DFT results

We ran PBEsol on r2SCAN geometries on an excess Ti atom in non-crystalline Zr41Si11N48 (relaxed from the largest voids, mean over sites) (remark: the same calculation in r2SCAN missed its lab check; a learned potential made the glass; the electronic state varies in some hops; an estimate, as the glass settled further at some sites; single hops understate the barrier to diffusion) and found that its saddle-point energy of the lowest-barrier hop relative to bulk Ti is 0.22 eV.